Crystal; Space group; Theory; Hole conductivity effective mass (directional harmonic mean) [m₀]
Zn2SiGeN4; Pc; DFT-PBEsol; 0.701